Calculated properties

Within Boltzmann equation in PBEsol, delafossite LaCuO$_{2}$ (temperature: 300) is found to have an average κ$_{L}$ (PBEsol, 300 K) of 13.2 W/(m·K).